DFT results

Q: What does DD-RSH-CAM, as a correction to r²SCAN+rVV10 give for the (10-10) surface plane of 2H-silicon carbide [P63mc, #186]?
A: The DD-RSH-CAM ionization potential is 6.26 eV and the E_vac − E_CBM (DD-RSH-CAM) is 2.83 eV.
When SiC (6H, P63mc) is measured, the electron affinity is 3.7 eV (300 K). When SiC (phase not stated) is measured, the ionisation energy is 6.46 eV (p-type; sum of electron affinity and band gap).

Q: What does DFT (PBEsol) give for Ga2 Y1 [P6/mmm, #191]?
A: The magnetization M is 0.00 μB per atom.